DFT results

| compound | space group | functional | result | lab value |
|---|---|---|---|---|
| Th4As3S | P2/c | r²SCAN | calculated density 9.37 g/cm3; formation energy ΔEcp relative to the most competing phases 6 meV atom⁻¹; atomization energy per atom 6.12 eV/atom; density of states at the Fermi level 0.59 per eV per atom | - |
| Sr23Hf4RuO32 | Cmmm | r²SCAN | calculated density 5.43 g/cm3; formation energy ΔEcp relative to the most competing phases 76 meV atom⁻¹; atomization energy per atom 5.80 eV/atom | - |
| TaRh7 | P4/mmm | r²SCAN | calculated density 13.23 g/cm3; atomization energy per atom 6.01 eV/atom; density of states at the Fermi level 1.071 per eV per atom | - |
| Er2Rh3Ga5 | Ibam | r²SCAN | calculated density 9.48 g/cm3; formation energy ΔEcp relative to the most competing phases -20 meV atom⁻¹; density of states at the Fermi level 0.36 per eV per atom | - |
| CaPt5 | P6/mmm | r²SCAN | calculated density 15.49 g/cm3; formation energy ΔEcp relative to the most competing phases -27 meV atom⁻¹; atomization energy per atom 5.65 eV/atom; density of states at the Fermi level 0.53 per eV per atom | - |
| Rb2PdSe2 | Immm | r²SCAN | calculated density 4.88 g/cm3; formation energy ΔEcp relative to the most competing phases -42 meV atom⁻¹; atomization energy per atom 3.18 eV/atom | - |
| Sr2CuGeSi2 | Fmmm | GGA-PBEsol | calculated density 4.55 g/cm3; formation energy ΔEcp relative to the most competing phases 1 meV atom⁻¹; density of states at the Fermi level 0.18 per eV per atom | - |
| Rb5V3O10 | P41212 | r2SCAN+U | calculated density 3.56 g/cm3; formation energy ΔEcp relative to the most competing phases -7 meV atom⁻¹ | - |
| HfNb2C2N | Immm | r²SCAN | calculated density 9.70 g/cm3; atomization energy per atom 7.58 eV/atom; density of states at the Fermi level 0.319 per eV per atom | - |
| LaSbS3 | P212121 | r²SCAN | calculated density 4.82 g/cm3; formation energy ΔEcp relative to the most competing phases 24 meV atom⁻¹; atomization energy per atom 4.46 eV/atom | - |
| RhInSb | F-43m | r²SCAN | calculated density 8.81 g/cm3; formation energy ΔEcp relative to the most competing phases 46 meV atom⁻¹; atomization energy per atom 3.89 eV/atom; density of states at the Fermi level 0.41 per eV per atom | - |
| Tm2AlSi2 | Immm | r²SCAN | calculated density 7.21 g/cm3; formation energy ΔEcp relative to the most competing phases -7 meV atom⁻¹; density of states at the Fermi level 0.46 per eV per atom | - |
| ZrTe5 | Cmcm | vdW-DF3-opt2 | calculated density 6.07 g/cm3; formation energy ΔEcp relative to the most competing phases -2 meV atom⁻¹; density of states at the Fermi level 0.06 per eV per atom | density 6.102 g/cm³ (X-ray lattice constants) |
| NbAs | I41md | r²SCAN | calculated density 7.92 g/cm3; formation energy ΔEcp relative to the most competing phases -107 meV atom⁻¹; atomization energy per atom 5.44 eV/atom; density of states at the Fermi level 0.06 per eV per atom | density 7.93 g/cm³ (tetragonal) |
| Ba2MgCl6 | P212121 | r2SCAN+rVV10 | calculated density 3.26 g/cm3; formation energy ΔEcp relative to the most competing phases 65 meV atom⁻¹; atomization energy per atom 4.27 eV/atom | - |
| CdZn2Te3 | Cc | r2SCAN+rVV10 | calculated density 5.75 g/cm3; formation energy ΔEcp relative to the most competing phases 5 meV atom⁻¹; atomization energy per atom 2.56 eV/atom | - |
| Cd5Sn | P-6m2 | r2SCAN+rVV10 | calculated density 8.49 g/cm3; formation energy ΔEcp relative to the most competing phases 72 meV atom⁻¹; atomization energy per atom 1.61 eV/atom; density of states at the Fermi level 0.29 per eV per atom | - |
| Zn16Ti7SiO32 | C2 | r2SCANh | calculated density 5.39 g/cm3; formation energy ΔEcp relative to the most competing phases 22 meV atom⁻¹ | - |
| Ba3Ni2O7 | I4/mmm | r²SCAN | calculated density 6.58 g/cm3; atomization energy per atom 4.85 eV/atom; density of states at the Fermi level 0.669 per eV per atom | - |
| InS | P63/mmc | r2SCAN+rVV10 | calculated density 4.61 g/cm3; formation energy ΔEcp relative to the most competing phases 13 meV atom⁻¹; atomization energy per atom 3.55 eV/atom | InS (Pnnm): density 5.18 g/cm³ |
| TiRhSn | F-43m | r²SCAN | calculated density 7.71 g/cm3; formation energy ΔEcp relative to the most competing phases 70 meV atom⁻¹; atomization energy per atom 5.07 eV/atom; density of states at the Fermi level 0.87 per eV per atom | - |
| NbPt | Pmma | r²SCAN | calculated density 14.67 g/cm3; formation energy ΔEcp relative to the most competing phases 18 meV atom⁻¹; atomization energy per atom 6.72 eV/atom; density of states at the Fermi level 0.58 per eV per atom | - |
| CuMo2O7 | P2/c | r²SCAN | calculated density 4.01 g/cm3; formation energy ΔEcp relative to the most competing phases 54 meV atom⁻¹; atomization energy per atom 5.27 eV/atom | - |
| Er2PCl2 | P-3m1 | r2SCAN+D4 | calculated density 5.99 g/cm3; formation energy ΔEcp relative to the most competing phases -57 meV atom⁻¹; density of states at the Fermi level 0.22 per eV per atom | - |